Simulation summary

| compound | symmetry | method | powder SHG coefficient [pm/V] | d_max for E(2ω) ∥ E(ω) [pm/V] | nonlinear optical Miller delta δM [pm/V] |
|---|---|---|---|---|---|
| RbGeIO₆ | P312, No. 149 | r2SCAN | 0.78 | 1.14 | 0.120 |